Computed values

Al₂B₄As₃P₃ (space group #8) by LDA (remark: doubtful: it includes the strain energy of another functional's geometry) -> E_mix (ref. AlB₂As₃ and AlB₂P₃, both P3m1) 7.184 meV/atom